GaKSi (P$\bar{6}$m2) by GGA-PBEsol → E$_{form}$ -0.12 eV/atom
MgPt2Zn3 (P6/mmm) by DFT-LDA → E$_{form}$ -0.47 eV/atom
zinc aluminum selenide (P$\bar{4}$2m) by r2SCAN meta-GGA → E$_{form}$ -0.98 eV/atom
Al$_{4}$CoIrNi$_{2}$ (Pmmm) by SOGGA → E$_{form}$ -0.71 eV/atom
CuGaSeTe (I212121) by SevenNet-l3i5 (machine-learned potential) → E$_{form}$ -0.37 eV/atom
BaZrSi2O7 (C2) by GGA-PBEsol → E$_{form}$ -3.09 eV/atom
CuNiScSn (F$\bar{4}$3m) by HSE06 hybrid DFT → E$_{form}$ -0.55 eV/atom
ordered Cd$_{0.6}$Mg$_{0.4}$Se$_{0.4}$Te$_{0.6}$ (R3m) by GGA-PBEsol → E$_{form}$ -0.63 eV/atom